HSE06 run on MnB in Cmcm, (100) surface, 4.4 Å film finished: calculated band-gap energy = 0.00 eV; vs measured: bulk MnB (Pnma): band gap 0 eV (a metal, no gap)